At the r2SCAN level, mercury-site silver (next to 2 Se and 2 Te) in ordered Cd0.6Hg0.4Se0.8Te0.2 (P1) (site fraction 1/6) shows a length of lattice vector a of 4.369 Å, a length of lattice vector b of 6.230 Å, a lattice parameter c of 11.66 Å, an average of the 4 shortest interatomic distances from the doping site of 2.682 Å and a ΔV_atom/V_atom of -0.915 %. According to HSE06, a (11-20) film of Ta3TiC4 (about 8 Å thick ({110} on the underlying cubic axes), with Nb for the outermost Ta) has a calculated VBM–CBM gap of 0.00 eV. At the LDA level, a (110) slab of magnesium boronitride (P4/mmm) (8.7 Å slab) shows an electron affinity of 3.54 eV. According to HISS, a neutral Pt vacancy (site 1 of 4) in Sr3LaPt8 (Cm) (36-atom cell) has a near-Fermi-level density of states (DOS, window half-width ≈ 0.4 eV) of 0.469 states/eV per atom.